Computed values

Calculations on Ti$_2$SiN [R-3m] with PBEsol yield a second-order elastic constant C$_{13}$ of 124.1 GPa, a second-order elastic constant C$_{33}$ of 345.9 GPa, a second-order elastic constant C$_{44}$ of 32.25 GPa, a Poisson's ratio (Voigt–Reuss–Hill average) of 0.369, a longitudinal sound speed in the polycrystalline material of 7.375 km/s and a polycrystalline shear wave velocity of 3.358 km/s.